According to DFT-r2SCAN, an O atom (bonded to 1 Ga and 2 Zn; to 1 In, 1 Ga and 2 Zn without the defect; 3.16 Å from the defect) at interstitial H (charge +1; as a hydroxyl; nearest metals Zn at 2.3 Å, Ga at 2.5 Å, Zn at 2.6 Å, Ga at 2.7 Å and Zn at 3.4 Å) in amorphous InGaZnO4 (remark: such values missed their lab check; a learned potential made the glass; the sign means little, as η is near 1) has a quadrupole coupling C_Q of ¹⁷O of -3.53 MHz and a field-gradient asymmetry η of 0.96.